Calculated properties

1. luzonite AlGa3As4, Ga-site Mn, ordered alloy: r²SCAN with HSE06 band edges (remark: this method missed its lab check) upper limit of the stable charge-state range 0.00 e, lowest stable net charge -1 e